First-principles data

spinel copper cobaltite
functional: r2SCAN
density of states within about 0.4 eV of the Fermi level: 0.550 states/eV per atom
spin polarisation near the Fermi level: -61.60 %
largest spin moment on one atom: 0.442 μB

trigonal Pd3PtP2Te6 (space group P-3m1)
functional: HSE12
density of states within about 0.4 eV of the Fermi level: 0.271 states/eV per atom

cubic V7Rh (space group Im-3m)
functional: TM
density of states within about 0.4 eV of the Fermi level: 1.254 states/eV per atom

rhombohedral Fe3Co5 (space group R-3m)
functional: WC
density of states within about 0.4 eV of the Fermi level: 1.011 states/eV per atom
spin polarisation near the Fermi level: -69.64 %
largest spin moment on one atom: 2.784 μB